At the r2SCAN with independent particles and HSE06's gap level, beta-Li3PO4 (Pmn21) (gap: HSE06, wavelength: 589, thickness: 500) shows an electronic permittivity by independent particles of 2.43.

At the r2SCAN with independent particles and HSE06's gap level, Ba2LuNbO6 (C2/m) (gap: HSE06, wavelength: 589, thickness: 500) shows an electronic permittivity by independent particles of 4.31.

According to r2SCAN+D4 with independent particles and HSE06's gap, YLiP2Se6 (No. 146) (gap: HSE06, wavelength: 589, thickness: 500) has an electronic permittivity by independent particles of 6.28.

At the r2SCAN with independent particles and HSE06's gap level, Eu2SiO4 (C2/m) (gap: HSE06, wavelength: 589, thickness: 500) shows an electronic permittivity by independent particles of 4.00.